Simulation summary

K3Ag3SbAs (space group R3m, rhombohedral) (pressure: 6 GPa) was studied in DFT (LDA), where its median optical excitation energy equals 2.512 eV.

Within DFT (r2SCAN), MgInF5 (space group Immm, orthorhombic) is found to have a median optical excitation energy of 13.85 eV.

Within r2SCAN+rVV10, Pb5GeO8 (space group P-1, triclinic) is found to have a median optical excitation energy of 5.577 eV.

BaAgPO4 (space group P-421m, tetragonal) was studied in DFT (r2SCAN), where its median optical excitation energy equals 10.73 eV and its E − E(I-4 ordering) equals 59.41 meV per atom.

Within HSE06+BSE, argyrodite Li6PO5Cl is found to have a median optical excitation energy of 10.23 eV.

AgH2OCl (space group Pmma, orthorhombic) ((001) plane strained biaxially by +2%) was studied in DFT (r2SCAN), where its median optical excitation energy equals 9.220 eV, its strain energy per atom equals 0.778 meV per atom and its average of the two in-plane principal stresses (tension taken as positive) equals 0.536 GPa.

Al3GaO4 (space group C2) (+2% biaxial strain in the (001) plane) was studied in DFT (r2SCAN), where its median optical excitation energy equals 7.176 eV, its strain energy per atom equals 9.570 meV per atom and its average of the two in-plane principal stresses (tension taken as positive) equals 5.990 GPa.

Within HSE06+BSE, NaYbF3 (space group Pm-3m) is found to have a median optical excitation energy of 10.94 eV.

Ag3AlGa2S6 (space group P31m, trigonal) (P31m site ordering, fraction of unlike pairs = 33%) was studied in DFT (r2SCAN), where its median optical excitation energy equals 5.259 eV and its relative energy vs. the P31m ordering with 67% heteroatomic pairs equals -0.385 meV per atom.

Within DFT (r2SCAN), CaSnN2 (space group P4/nmm, tetragonal) is found to have a median optical excitation energy of 6.008 eV.

Within TASK, MgHg2S3 (space group Cm, monoclinic) (Imm2 configuration) is found to have a median optical excitation energy of 5.880 eV.

Within mBJ, Li8TeSe3O16 (space group P2, monoclinic) is found to have a median optical excitation energy of 11.76 eV.

NaYSSe (space group R3m, rhombohedral) was studied in HSE06+BSE, where its median optical excitation energy equals 5.650 eV.

HfTa2WO10 (space group P4, tetragonal) (pressure: 10 GPa) was studied in MS-PBEl, where its median optical excitation energy equals 7.678 eV.

2H-tungsten ditelluride (pressure: 2 GPa) was studied in hybrid DFT (HSE06), where its median optical excitation energy equals 4.165 eV.

RaPtCl6 (space group R-3m, rhombohedral) ((0001) plane strained biaxially by -0.75%) was studied in SG4, where its median optical excitation energy equals 5.971 eV, its strain energy per atom equals 0.389 meV per atom and its average of the two in-plane principal stresses (tension taken as positive) equals -0.180 GPa.